Y3NiZn2Al3 [P-62m] by optB86b-vdW (remark: doubtful: it includes the strain energy of another functional's geometry) => ΔH$_{f}$ -0.57 eV/atom
NiCu$_{2}$Si [I$\bar{4}$m2, No. 119] by PBEsol => ΔH$_{f}$ -0.24 eV/atom
beta-cristobalite AlPO4 [F-43m] by OFR2 => ΔH$_{f}$ -2.56 eV/atom; vs experiment: AlPO4 (phase not stated): formation enthalpy -1733.8 kJ/mol, or -2.9949 eV/atom (single crystal, 298 K)
In$_{2}$TiCl$_{6}$ [C2/m, No. 12] by r2SCAN (remark: doubtful: it includes the strain energy of another functional's geometry) => ΔH$_{f}$ -1.45 eV/atom
WMoRu$_{3}$Ir$_{3}$ [Amm2, No. 38] by LDA => ΔH$_{f}$ -0.28 eV/atom
Li$_{2}$NaInI$_{4}$ [P2/m, No. 10] by PET-MAD-S 1.6 (machine-learned potential) => ΔH$_{f}$ -1.28 eV/atom
IrNiCu$_{2}$ [Pmm2, No. 25] by PET-OMat-S (machine-learned potential) => ΔH$_{f}$ 0.08 eV/atom
Ba$_{2}$RuZnO$_{6}$ [Fm$\bar{3}$m, No. 225] by r2SCAN (remark: not the ground state) => ΔH$_{f}$ -2.07 eV/atom
Ga$_{5}$BP$_{6}$ [Pmm2, No. 25] by PBEsol => ΔH$_{f}$ -0.33 eV/atom
Mg$_{4}$Au$_{3}$Ga [P4/mmm, No. 123] by rVV10 (remark: doubtful: it includes the strain energy of another functional's geometry) => ΔH$_{f}$ -0.49 eV/atom
spinel ZnSc$_{2}$O$_{4}$ by r2SCAN => ΔH$_{f}$ -3.19 eV/atom
MoGaB$_{4}$ [Immm, No. 71] by PBEsol => ΔH$_{f}$ 0.03 eV/atom
Cs$_{2}$RbAuC$_{4}$N$_{4}$ [Cc, No. 9] by PBEsol => ΔH$_{f}$ -0.14 eV/atom
aluminium monoselenide [Fm$\bar{3}$m, No. 225] by PET-OMAD-S (machine-learned potential) (remark: doubtful: it includes the strain energy of another functional's geometry) => ΔH$_{f}$ -0.46 eV/atom
SrGaN [P4/nmm, No. 129] by r2SCAN => ΔH$_{f}$ -0.72 eV/atom
NbFeCoSi [F$\bar{4}$3m, No. 216] by MACE-MPA-0 (machine-learned potential) => ΔH$_{f}$ -0.37 eV/atom
Mg$_{5}$Ni [P4/mmm, No. 123] by MS-B86bl => ΔH$_{f}$ -0.02 eV/atom
ScHfN [P$\bar{6}$m2, No. 187] by r²SCAN+SOC => ΔH$_{f}$ -1.36 eV/atom
MoCu$_{2}$Au$_{2}$ [P$\bar{3}$m1, No. 164] by SevenNet-l3i5 (machine-learned potential) => ΔH$_{f}$ 0.20 eV/atom
Ba$_{3}$PtO$_{4}$ [I4/mmm, No. 139] by GAM => ΔH$_{f}$ -1.76 eV/atom
Pb$_{4}$CdSnTe$_{6}$ [P$\bar{3}$m1, No. 164] by PBEsol => ΔH$_{f}$ -0.34 eV/atom
Mo$_{3}$Mn$_{3}$Ir$_{3}$Si$_{2}$Ge [Imm2, No. 44] by AM05 (remark: doubtful: it includes the strain energy of another functional's geometry) => ΔH$_{f}$ -0.33 eV/atom
Ag2Al2Se2TeS [P1] by rev-vdW-DF2 => ΔH$_{f}$ -0.59 eV/atom
Mg$_{5}$STe$_{4}$ [I$\bar{4}$m2, No. 119] by LDA => ΔH$_{f}$ -0.95 eV/atom